Calculated properties

clean Si(111)-2×2 with adatoms, band of the Si-C stretch of CH3 bonded to Si (mixed with the wag of SiH2 bonded to C and Si; one mode per cell) at the reacting site after the step SiH3CH3(g) → SiH2CH3* + H* (at an adatom and the nearest rest atom (bare Si and bare Si)), lateral cell size 1.5 nm² by PBEsol (remark: the product may have lower forms) => mean length of the stretching bonds 1.875 Å